Within r²SCAN, monoclinic Al8 Co2 Pt1 Rh4 Ru1 (No. 10) (remark: doubtful: a label or description may not fit the structure that was computed) is found to have an energy relative to the composition-weighted average of RuRh2CoAl4 and PtRh2CoAl4 in their R-3m forms of -8.352 meV atom⁻¹.